DFT results

According to r2SCAN shifted to the HSE06 gap + spin-orbit coupling, FrBi(SO4)2 (R-3) has a refractive index at 589 nm (across c) of 1.76 and a refractive index at 589 nm (along c) of 1.77. According to DFT (r2SCAN), Hf4Ru3Cu (Pmmm) has a mean Bader charge (Hf) of 1.52 e, a mean Bader charge (Ru) of -1.68 e and a mean Bader charge (Cu) of -1.03 e.